[B2GP-PLYP-D3(BJ)//ωB97X-D3(BJ)] vapor-phase B2Br4 splitting into two neutral BBr2 species, parent molecule: diboron tetrabromide (remark: not checked against measurements): dissociation energy at 0 K = 4.31 eV